Calculated properties

r2SCAN+rVV10 predicts that O2 adsorbed on the clean InAs(110) surface (molecular adsorption, coverage 0.64 nm⁻²) (remark: a bond of the surface opens) has a net Bader charge on the adsorbate of -1.34 e, a vacuum level shift on adsorption of 0.03 eV and a magnitude of the adsorbate's Hirshfeld spin moment of 0.00 μB.
rev-vdW-DF2 gives CH3-precovered (8.6 nm⁻²), Al-terminated Al3Ta(110) with adsorbed Al(CH3)3 (lateral cell area: 1.4 nm²) (remark: an adsorbed state may be short-lived; it may split as it lands; the layer has a lower arrangement that the search missed) a net Bader charge on the adsorbate of -0.01 e, a work function change on adsorption of 0.23 eV and a highest harmonic wavenumber of the adsorbate of 3001 cm-1.